Computed values

one-shot HSE06 on r2SCAN+rVV10 orbitals and geometries run on slab model of the orthorhombic Pbcn ZrO₂ (110) surface (free-standing, 6 cation layers), indexed on a 5.0 × 5.6 × 5.2 Å cell, bare, held to its symmetry (remark: this method missed its lab check; the Pbcn crystal isn't quite a minimum; keeps its phase only while its symmetry is held; the k-mesh can miss a band edge) finished: ionisation energy (from the bulk band edge, mean of both faces) = 7.33 eV
DD-RSH-CAM run on rock salt lead selenide (Fm3̄m, No. 225), iridium-on-lead substitution finished: distance from the Ir atom to its nearest neighbour, Se (charge +1) = 2.52 Å, displacement of the Ir atom from the lattice site (charge +1) = 0.01 Å
HSE06 run on rhombohedral germanium telluride, interstitial aluminum, with the pure elements as reservoirs (remark: a lower state may be missing; not checked against measurements) finished: formation energy with Fermi level at valence band top (charge +3) = 0.83 eV, formation energy with Fermi level at valence band top (charge +1) = 1.11 eV
DD-PBE0 on HSE06 geometries run on alpha-Al2O3 (R-3c), Ir on Al's site, charge +1, spin 1/2, about C3 symmetry, nucleus: Al with 6 O at 1.83 to 2.01 Å, 2.85 Å from the atom with the most spin, mean of 3 alike finished: quadrupole coupling eQVzz/h of ²⁷Al = -2.71 MHz, net spin on the atom (in its Voronoi cell) = 0.001 electrons
HSE06-D3(BJ)//r2SCAN+rVV10 run on β-ZrF₄(100) + 1 ZrF₄ unit, reaction Zr* + 4 F* + 2 CO(g) → ZrF4(CO)2(g) at the added Zr atom (originally bonded to 6 F), 1.54 nm² cell (remark: not checked against measurements) finished: overall reaction energy per atom removed = 1.11 eV
HSE06 (partly with r2SCAN force constants) + T-matrix and Boltzmann transport run on indium gallium zinc oxide (ZnInGaO₄) (R3m, No. 160), iridium-on-indium substitution, ordered model, neutral, 1e20 defects/cm³, averaged over directions (remark: the same calculation in r2SCAN missed its lab check; the real, disordered material conducts heat much less well) finished: lattice thermal conductivity at 200 K = 39.8 W/(m K), lattice thermal conductivity at 400 K = 16.6 W/(m K), lattice thermal conductivity at 600 K = 10.4 W/(m K)
r2SCAN run on Cl substituting for Ir at the coincidence interface of IrAl(110) with O-terminated α-quartz SiO2(0001), one solute atom per 1.27 nm², matched at 10:6 surface cells, rotated by 0°, SiO2 strained by 1.4% and -0.6% (remark: this method missed its lab check; an idealized interface, with no sites tried inside the SiO2; the partner has distorted; the host has moments that may be an artifact; the fracture surfaces are metastable; a lower, rearranged form isn't counted; the conductor would break within itself first; the bare oxygen-rich face may have a lower form) finished: Rice-Wang change in the work of separation per solute atom (negative if embrittling) (solute on the IrAl fracture surface) = -1.98 eV, change in the work of separation per area (solute on the IrAl fracture surface) = -0.25 J/m²
HSE06 on r2SCAN geometries run on non-crystalline In–Ga–Zn oxide with [In]:[Ga]:[Zn] = 5:1:6, O atom (neighbours Zn at 1.95 Å (which has 4 O), Zn at 2.07 Å (3 O), In at 2.24 Å (5 O), In at 2.30 Å (6 O); 2.66 Å from the defect) at an O vacancy with one H 2.7 Å away (charge 0; as H on metal; the missing O was bonded to 1 In and 3 Zn; the metals nearest to the vacant site are Zn at 1.9 Å, Zn at 2.0 Å, In at 2.2 Å, Zn at 2.2 Å and Zn at 3.1 Å) (remark: a learned potential made the glass; it may ionize in a larger cell; this form is never the stable one in HSE06) finished: net s spin on the atom (in its PAW sphere) = 0.005 electrons, net p spin on the atom (in its PAW sphere) = 0.025 electrons
r2SCAN+rVV10 run on cluster of 4 Sn atoms on the clean β-Si₃N₄(0001) surface, lowest flat-lying form (remark: the surface is metastable, as it has a lower form) finished: shortest Sn-Sn distance within the cluster = 3.26 Å, shortest distance to a surface N atom = 2.13 Å, net Bader charge on the cluster = 2.69 e, net Hirshfeld spin moment on the cluster = 0.0 μB, adhesion energy against the free cluster frozen in this shape (positive if bound) = 12.68 eV
rev-vdW-DF2 run on Al(CH₃)₂Cl(ads) on (Al,Co)-terminated CoAl(110) with Cl preadsorbed at 6.6 nm⁻², 0.91 nm² cell (remark: this method missed its lab check on clean surfaces; an adsorbed state may be short-lived) finished: adsorption energy (negative if bound) = -0.31 eV
PBEsol ΔSCF on r2SCAN geometries run on 4H-silicon carbide, complex formed by a titanium-on-silicon substitution and interstitial hydrogen, 4H polytype, charge +1, on the Si site with 4 C at 1.88 to 1.89 Å, atom: Si with 4 C at 1.84 to 1.98 Å and 1 Ti at 2.57 Å, 2.6 Å from the defect (remark: such values missed their lab check; the frozen core may make Si's shifts 10 to 20% too large) finished: core-level Si 2p binding-energy shift (relative to the same site in the perfect crystal) = 0.59 eV, core-level Si 2p binding-energy shift (relative to the mean over Si's sites in the perfect crystal) = 0.61 eV
r2SCAN run on non-crystalline In–Ga–Zn oxide with [In]:[Ga]:[Zn] = 2:1:3, Zn atom (bonded to 5 O at 1.98 to 2.20 Å), defect-free, quenched sample 4 (remark: such values missed their lab check; a learned potential made the glass) finished: quadrupole coupling C_Q of ⁶⁷Zn = -13.1 MHz, field-gradient asymmetry η = 0.89